Computed values

With DFT-HSE06, we obtain for Li3Ca2SbO6 (C2/m) a calculated direct band gap of 5.11 eV, a ρ of 3.80 g/cc and a formation energy with respect to competing phases of 20 meV per atom.

With DFT-HSE06, we obtain for HgCd2S3 (Cc) a calculated direct band gap of 1.49 eV.

Calculations on HeY2O3 (Ia-3) (ISPIN = 1) with DFT-r2SCAN yield a calculated direct band gap of 5.20 eV.

With DFT-HSE06, we obtain for ordered MgSe0.5S0.5 (P-4m2) a calculated direct band gap of 3.86 eV and a calculated SOC-corrected band gap of 3.75 eV.